Mo1 Ru6 W1 in P-6m2, +2% biaxial strain in the (0001) plane / DFT-PBEsol / a 5.550 angstrom / unit cell dimension c 4.262 angstrom / crystal density 12.95 g/cc / mean nearest-neighbour distance 2.665 angstrom / shortest Ru–X distance (X in the first shell) 2.662 angstrom / maximum distance from Ru to its first-shell neighbors 2.785 angstrom
Ti3Ir3Ge2Si in P3, on the lattice of Ti3Co3Ge2Si / DFT-PBEsol / density of states N(E) averaged over approximately E_F ± 0.2 eV 0.582 states/eV per atom
CuZnPI in Pmm2, at 1 GPa / vdW-DF-C09 / density of states N(E) averaged over approximately E_F ± 0.2 eV 0.358 states/eV per atom / mean Fermi velocity ⟨v_F⟩ 4.480 10⁵ m/s
C5 Hf1 Ti3 W1 in R3m / WC / density of states N(E) averaged over approximately E_F ± 0.2 eV 0.240 states/eV per atom
Al4 Ni2 Ta1 Ti1 in Pmm2, +2.25% shear strain between [001] and [010] / revTPSS / calculated band gap 0.00 eV
Ge1 O6 Sr2 Zr1 in Amm2 / DFT-PBEsol / cell volume per atom 12.8 A^3/atom
K1 La1 O6 Sn2 in I-42m, -1.5% biaxial strain in the (001) plane / DFT-PBEsol / cell volume per atom 13.0 A^3/atom
Al1 Ga1 Ni1 Ru1 in P4mm, -2% biaxial strain in the (001) plane / DFT-PBE / density of states N(E) averaged over approximately E_F ± 0.2 eV 0.354 states/eV per atom / mean Fermi velocity ⟨v_F⟩ 5.301 10⁵ m/s
Fe1 Mn1 Ta2 in P4/mmm / MACE-MPA-0 (machine-learned potential) / bulk modulus B 242 GPa
AgO (silver(II) oxide) in P42/mmc, +1.6% biaxial strain in the (001) plane / DFT-PBE / density of states N(E) averaged over approximately E_F ± 0.2 eV 0.424 states/eV per atom / mean Fermi velocity ⟨v_F⟩ 3.696 10⁵ m/s / strain energy 2.478 meV atom⁻¹ / avg. in-plane stress (+ = tension) 1.625 GPa
Al1 N6 Sc5 in C2/m / DFT-r2SCAN (remark: doubtful: it includes the strain energy of another functional's geometry) / formation energy -2.03 eV atom⁻¹
rock salt sodium iodide / DFT-r2SCAN / crystal density 3.718 g/cc / mean nearest-neighbour distance 3.223 angstrom / a 6.446 angstrom / mean bond length between the Na site and its 6 nearest neighbours 3.223 angstrom; vs lab value: density 3.667 g/cm³ (NaCl type, 293 K, X-ray), a = 6.473 Å (rocksalt, 298 K)